DFT results

Within r²SCAN+D3(BJ), C6H8N2O2 (P21/c) (+1.2% biaxial strain in the (001) plane) (remark: doubtful: the cell may not be fully relaxed) is found to have a conduction-band effective mass of 2.64 mₑ.

Within GLLB-SC, H2Ca2O3 (P-3m1) is found to have a conduction-band effective mass of 0.58 mₑ.

Within r²SCAN+D3(BJ), SbCl5 (P63/mmc) is found to have a conduction-band effective mass of 0.45 mₑ.

C7H8P4Te (P21, no. 4) was studied in DFT (LDA), where its conduction-band effective mass equals 3.81 mₑ.

Within DFT (r2SCAN), Al3GaSe6 (Cm) (-1.5% biaxial strain in the (001) plane) is found to have a conduction-band effective mass of 0.41 mₑ.

Within DFT (r2SCAN), Y3Ta2N5O2 (I4/mmm, no. 139) is found to have a conduction-band effective mass of 0.17 mₑ.

ZnCd4S3Se2 (R3m, no. 160) was studied in DFT-PBEsol, where its conduction-band effective mass equals 0.09 mₑ.

Within HSE06+D3, Ga5Al3Se7S (P3m1, no. 156) (under an applied pressure of 0.5 GPa) (remark: doubtful) is found to have a conduction-band effective mass of 0.56 mₑ.

Within DFT-PBEsol, Sc3SbIn2F14 (Imm2, no. 44) (under an applied pressure of 20 GPa) is found to have a conduction-band effective mass of 2.54 mₑ.

Within TASK, Ca2CdZnO2S2 (P3m1, no. 156) is found to have a conduction-band effective mass of 0.43 mₑ.

Within vdW-DF-cx, C13H16Ru (P212121, no. 19) (under an applied pressure of 2 GPa) is found to have a conduction-band effective mass of 4.12 mₑ.

Within HSEsol, C12H8N2O4 (P-1, no. 2) is found to have a conduction-band effective mass of 0.94 mₑ.